DFT results

1. Nb₄N₃ (space group I4/mmm, #139), yttrium impurity atoms dissolved, Δμi ≤ 0 and vacancy E_f ≥ 0 as the only bounds on the rich limits, no limits from other compounds: PBEsol on r2SCAN geometries (remark: the same calculation in r2SCAN missed its lab check) Q (V_Nb mechanism, equilibrium, Nb-rich, from the most stable site) 6.06 eV, Q (V_Nb mechanism, equilibrium, N-rich, from the most stable site) 4.02 eV
2. bare Ru(0001) surface, band of the symmetric Ru-C stretch of CH bonded to two C and Ru (mixed with the skeletal bend at CH bonded to two C and Ru; one mode per cell) at the reacting site before the step C5H5* → C5H4* + H* (earlier: Cp is adsorbed alone), 1.0 nm² supercell: PBEsol (remark: such values missed their lab check in r2SCAN+rVV10) ν̃_harm 328 cm⁻¹
3. amorphous In-Ga oxide (In:Ga = 1:2), Ga atom (bonded to 5 O; 3.81 Å from the defect) at an O vacancy holding one H (charge +1; as H on metal; the missing O was bonded to 1 In and 3 Ga; nearest metals Ga at 1.9 Å, Ga at 1.9 Å, Ga at 2.4 Å, In at 2.7 Å and Ga at 3.2 Å): r2SCAN (remark: not checked against measurements; a learned potential made the glass; without the cell's charged background, about 0.2 eV higher per unit of positive charge; with the core hole its sign may differ) initial-state Ga 1s core-level binding energy shift relative to the Ga average in the defect-free film 0.16 eV, Ga 1s BE shift (initial state only, same atom, defective minus pristine) 0.23 eV
4. interstitial-type O defect near the boundary of non-crystalline HfO₂ on non-crystalline InGaZnO₄, 3.2 Å into the amorphous HfO2 from interface 2, bonded to 1 Hf + 1 O at charge +2, bonded to 1 Ga + 2 In + 1 Zn at charge -2: HSE06 (remark: one site in one model; the defect moves or rebonds away from this site; not converged with the cell's size; its depth differs with its charge; this method missed its lab check; includes rebonding) total mass-weighted displacement, +2/0 23.7 amu^½ Å
5. second transition state in the aqueous oxidation of the Si-Ge bond of SiH(GeH3)2-GeH3 (a cluster model of SiGe) by H2O2 with HF, 3 further explicit waters, etchant at 1 mol/L, its parts already together, multistep oxidation; at this point: Ge-O forms, Si-Ge breaks, O-O breaks and 2 H transfers: ωB97M-V/SMD//B3LYP-D4 Wiberg bond order (WBO) of the silicon–germanium bond to the leaving group 0.69, IAO charge on the central Si atom 0.52 e, IAO partial charge of the leaving germanium atom 0.17 e
6. hydroxylated β-Ga2O3(010), with 5.8 terminal OH and 5.8 bridging OH per nm², reaction O-H* + Ga(acac)3 → O-Ga(acac)2* + Hacac (first ligand exchange), 1.37 nm² cell: RPBE//r2SCAN+rVV10 (remark: not checked against measurements) energy of reaction between isolated reactants and isolated products 1.09 eV, reaction energy for the lowest-energy site found, between separated reactants and separated products 0.70 eV, reaction energy to the adsorbed product state, referenced to the separated reactants, before desorption 1.71 eV, energy of desorption of the gaseous product -0.62 eV
7. Si-I, pair made of a sulfur substitutional and a platinum substitutional (S_Si–Pt_Si), charge -1, spin 1/2, about Cs symmetry, nucleus: S with 2 Si at 2.20 Å and 1 Pt at 2.40 Å, part of the defect, 2.4 Å from the atom with the most spin: HSE06 (remark: this charge is never the stable one; the isotropic part lacks core polarization) isotropic component of the sulfur-33 hyperfine interaction -10.1 MHz, uniaxial hyperfine constant (A∥ − a)/2 of sulfur-33 -1.19 MHz
8. amorphous InGaZnO₄ with 6.9 OH/nm², band of the Ga-O stretch of OH bonded to Ga (the lower in wavenumber of 2 such; one mode per cell) at the reacting site after the step O-H* + AlMe3 → O-AlMe2* + CH4, 1.2 nm² supercell: rev-vdW-DF2 (remark: one small patch, and a learned potential made the glass; the product may have lower forms) average bond length for the stretching mode 1.841 Å
9. Ti2AlN (space group P63/mmc), interstitial C, most stable site, C takes a site of N and pushes that atom out, C next to 6 Ti, host N displaced off the lattice sites, C taken from diamond: PBEsol on rescaled r2SCAN geometries (remark: not checked against measurements; the lowest interstitial has a host atom off its site, which may take a high barrier to reach; in the undisturbed crystal it would dissolve less, bind to vacancies more strongly and perhaps move faster) dissolution energy neglecting zero-point vibrations 0.64 eV
10. Ga dangling bond (backed by three N) after Cl addition, near the interface of SiO₂ on the polar faces of GaN, 0.6 Å inside GaN from interface 1, SiO₂/GaN on the (0001) Ga face: r2SCAN (remark: one site in one model; one charge is only metastable; a lower structure may be missing; the passivant doesn't stay bonded at the defect; the defect moves or rebonds away from this site; the same calculation in HSE06 missed its lab check) ε(0/-1) − E_VBM, GaN 2.82 eV
11. RuO2 adsorbed on Al/Ru-terminated RuAl(110): optB88-vdW//rev-vdW-DF2 (remark: the same calculation in rev-vdW-DF2 missed its lab check on binding energies) harmonic ΔG_ads at 200 °C, 10 Pa -3.91 eV, harmonic ΔG_ads at 300 °C, 10 Pa -3.62 eV, harmonic ΔG_ads at 400 °C, 10 Pa -3.34 eV
12. N₂H₄* → 2 NH₂* over iridium(211) bearing 1.6 (EtCp) per nm², 1.82 nm² surface supercell: RPBE//rev-vdW-DF2 (remark: any barrier to entering the layer is left out) ETS − E(gas-phase reactant) -0.61 eV
13. bare hexagonal La2O3(0001), reacted ClF3 (split into ClF (on La) and 2 × F (on La)), coverage 0.83 per nm²: r2SCAN on r2SCAN+rVV10 geometries (remark: other products may be lower) ΔVL on adsorption with respect to the adsorbate-free substrate 0.52 eV
14. bond-breaking step HCOOH* → HCO* + OH* on Mo(110) with a pre-adsorbed (Cp) layer of 2.3 nm⁻², 1.75 nm² surface supercell: r2SCAN+rVV10//rev-vdW-DF2 (remark: not checked against measurements) ΔEr (each adsorbed species calculated separately) -1.43 eV
15. gas-phase dissociative ionization e⁻ + YCp2Br → YCpBr⁺ + Cp + 2 e⁻: B2GP-PLYP-D3(BJ)//ωB97X-D3(BJ) (remark: not checked against measurements) thermochemical threshold Eth(0 K) 10.30 eV
16. aqueous reaction H3PO4 + [Si(O)(OSiH3)3]⁻ → [Si(O)(OSiH3)2(OP(O)(OH)2)]⁻ + SiH3(OH), non-ionized species at 1 mol·L⁻¹ in pure water, solvent not modeled explicitly: LC-ωPBE-D3(BJ)/SMD//B3LYP-D4 (remark: checked against only a few measurements) free-energy change ΔG from reactants to products at 25 °C -69.7 kJ/mol
17. MgO (space group Fm-3m), Na on Mg's site next to interstitial H, charge -1, spin 1/2, about C3v symmetry: DD-PBE0 on HSE06 geometries (remark: this charge is never the stable one) spin population summed over all H atoms 0.55 electrons, spin population summed over all Mg atoms 0.02 electrons, spin population summed over all Na atoms 0.00 electrons, spin population summed over all O atoms 0.43 electrons
18. gallium zinc oxide (amorphous, 1 Ga per 1 Zn), Ga atom (with a share of the trapped electrons; neighbours O at 1.87, 1.92 and 2.12 Å; nearest metal Ga at 2.59 Å; 4.32 Å from the defect) at interstitial H (charge -1; as a hydroxyl; nearest metals Zn at 2.2 Å, Zn at 2.4 Å, Ga at 2.5 Å, Ga at 3.0 Å and Ga at 3.0 Å): HSE06 ΔSCF on r2SCAN geometries (remark: not checked against measurements; a learned potential made the glass; metals trap two of the electrons; includes a lasting rearrangement of the glass; without the cell's charged background, about 0.2 eV higher per unit of positive charge) Ga 2p core-level binding energy shift relative to the Ga average in the defect-free film 0.05 eV
19. alpha-As₂Te₃ (space group C2/m, #12), niobium-for-arsenic substitution (Nb_As), Wyckoff 4i, first shell of 6 Te, mean neighbour distance 2.87 Å, at the chemical-potential limit most favourable to the defect (Nb: -1.89 eV, As: -0.01 eV, zero = pure element): r2SCAN+rVV10 with HSE06 band edges (remark: not converged with the cell's size; not checked against measurements) defect formation energy of the 0 charge state for EF at the valence band edge 1.36 eV, defect formation energy of the -1 charge state for EF at the valence band edge 1.98 eV, defect formation energy of the -2 charge state for EF at the valence band edge 2.56 eV
20. protonolysis reaction Sn(CH₃)(NH₂)₃(g) + NH₃(g) → Sn(NH₂)₄(g) + CH₄(g): ωB97X-D3(BJ) d(Sn-C) for the reacting bond of reactant 1 2.12 Å, Sn-C Mayer BO (reacting bond, reactant 1) 1.05, q_Hirshfeld(Sn) in the first reactant 0.64 e, H–N interatomic distance for the bond undergoing reaction in the second reactant 1.01 Å, Mayer bond order in reactant 2 of the H–N bond involved in the reaction 1.00
21. low-cristobalite SiO₂(101) (single-silanol coverage: 4.9 nm⁻²), band of the Si-O stretch of OH bonded to Si (mixed with the motion of the slab's own bonds; the lower in wavenumber of 2 such; one mode per cell) at the reacting site before the step O-HfCl3* + H2O2 → O-HfCl2(OOH)* + HCl (earlier: HfCl4 binds at O-H and loses Cl as HCl), 1.6 nm² supercell: rev-vdW-DF2 (remark: not checked against measurements) absolute IR intensity A per cell (E-field perpendicular to the surface) 21 km/mol
22. the aqueous cleavage of the Si-N bond of SiF3-NHCH3 (a cluster model of SiCN) by H3PO4, 3 further explicit waters, etchant at 1 mol/L, associative path: ωB97M-V/SMD//B3LYP-D4 (remark: this method missed its lab check) TS4 electronic energy for the H-transfer step referenced to the reactants at infinite separation -136.1 kJ/mol, electronic energy ΔE of the fourth reaction intermediate (adduct) referenced to infinitely separated reactants -136.6 kJ/mol, ΔEel(TS5, Si–N cleavage) vs. separated reactants -63.1 kJ/mol, electronic energy of the product complex relative to the isolated reactants -171.2 kJ/mol
23. h-BN (space group P63/mmc), N on B's site next to a vacancy of B, at the measured lattice, charge +1, spin 1, about C2v symmetry, nucleus: B with 3 N at 1.43 to 1.47 Å, 2.51 Å from the atom with the most spin, mean of 2 alike: HSE06 (remark: in a test radical the isotropic part was over 25% off the all-electron value) A(¹¹B) principal value (smallest in magnitude) -0.52 MHz, middle ¹¹B hyperfine tensor eigenvalue (ordered by magnitude) -1.04 MHz, largest-magnitude principal value of the ¹¹B hyperfine tensor -2.37 MHz, core-polarization correction to the ¹¹B Fermi-contact hyperfine coupling -0.60 MHz
24. *AlCl₂I → *AlCl₂ + *I on NiAl(100) (Al-terminated): optB88-vdW//rev-vdW-DF2 (remark: the same calculation in rev-vdW-DF2 missed its lab check) activation energy from the adsorbed reactant 0.17 eV, ETS − E(gas-phase reactant) -2.80 eV
25. amorphous Si3N4 with 4.3 F and 4.3 NH per nm², etch step (*N)3SiF + Cl(g) → (*N)2SiClF + *N• (Cl• breaking the Si-N back bond, from the Si side), at a site with one Si that starts bonded to F at 1.58, N at 1.73, N at 1.77 and N at 1.80 Å, whose 1.80 Å bond breaks, 1.16 nm² cell: rev-vdW-DF2//r2SCAN+rVV10 (remark: not checked against measurements; its edge-sharing tetrahedra may be unusually reactive; one patch of a glass that a learned potential made; one site of one small amorphous model; the surface is metastable, as it has a lower form; without the halogen atom's spin-orbit coupling) reaction energy ΔEr (product relative to isolated reactants) -1.32 eV
26. vacancy on the Si site near the interface of the HfO₂/SiO₂ layers on Si(110), in Si, 2.8 Å from interface 1 (upper Si(110) face in contact with SiO₂), site coordinated by 4 Si: TASK (remark: one site in one model; the same calculation in HSE06 missed its lab check) effective electron correlation energy, U_eff, of the defect in charge state -1 -0.45 eV
27. Mo5Si3 (space group I4/mcm), W5Si3-type structure, in tension along [001], other stresses relaxed: r2SCAN (remark: past the first instability in r2SCAN) interatomic distance for the most elongated Mo–Mo neighbor pair under 25% tensile strain 3.059 Å, interatomic distance for the most elongated Mo–Mo neighbor pair under 27.5% tensile strain 3.120 Å, interatomic distance for the most elongated Mo–Mo neighbor pair under 30% tensile strain 3.181 Å, interatomic distance for the most elongated Mo–Mo neighbor pair under 32.5% tensile strain 3.242 Å, interatomic distance for the most elongated Mo–Mo neighbor pair under 35% tensile strain 3.304 Å, interatomic distance for the most elongated Mo–Mo neighbor pair under 37.5% tensile strain 3.365 Å
28. TiAlN₂ (space group I4₁/amd, #141), bromine diffusing interstitially, ground state Br on a N site with the N kicked out, highest saddle point for in-plane migration in (001), Br coordinated by 2 Al, 4 N and 3 Ti, host N displaced from lattice sites: r2SCAN minimum Br-Al distance 2.16 Å, minimum Br-N distance 2.18 Å, minimum Br-Ti distance 2.24 Å, Br offset from the closest perfect-lattice N position (a vacancy) 0.80 Å
29. 2×1-reconstructed 3C-SiC(001) surface, otherwise fully H-terminated, reaction PH2* → PH* + H* (decomposition of an adsorbed fragment; the group's H moves to a surface Si atom that is bonded to its site) at the two atoms of one dimer (Si-PH2 and bare Si), surface cell area 1.52 nm²: r2SCAN+rVV10 (remark: the reference surface relaxed to a lower form) d(H–Si) at the TS (bond formed) 1.82 Å, d(P–H) at the TS (bond cleaved) 1.74 Å, lower bound on the size of the imaginary frequency along the reaction coordinate at the TS 1371 cm⁻¹
30. a Si dangling bond (backed by three O) with added O near the interface of SiO2 on Si0.5Ge0.5(001) strained to Si, 3.2 Å into the amorphous SiO2 from interface 2: r2SCAN (remark: one site in one model; the site was built around H, so may be tight; a lower structure may be missing; the passivant also bonds to other atoms; not checked against measurements) oxygen binding energy (positive when bound, relative to the free atom) for a charge-conserving reaction at q = -1 8.26 eV, O BE w.r.t. isolated atom (Fermi level at Si₀.₅Ge₀.₅ VB maximum, positive = bound) 7.51 eV, energy released on binding a free O atom with the Fermi level in the middle of the Si₀.₅Ge₀.₅ band gap 7.72 eV, binding energy relative to an isolated O atom with the Fermi level at the conduction band minimum of Si₀.₅Ge₀.₅ (positive = bound) 7.93 eV
31. gas-phase ion-pair formation e⁻ + SbMe2(OSiMe3) → SbMe2⁺ + OSiMe3⁻ + e⁻: B2GP-PLYP-D3(BJ)//ωB97X-D3(BJ) (remark: not checked against measurements) thermochemical threshold Eth(0 K) 8.32 eV
32. indium zinc oxide (amorphous, 5 In per 1 Zn), O atom (bonded to 4 In; 3.53 Å from the defect) at an O vacancy holding one H (charge +1; as H on metal; the missing O was bonded to 3 In; nearest metals In at 2.1 Å, In at 2.3 Å, In at 2.4 Å, Zn at 3.1 Å and In at 3.8 Å): r2SCAN (remark: such values missed their lab check; a learned potential made the glass; the sign means little, as η is near 1) ¹⁷O quadrupole coupling C_Q (eQV_zz/h) -1.29 MHz, asymmetry ηQ of the quadrupole coupling tensor 0.99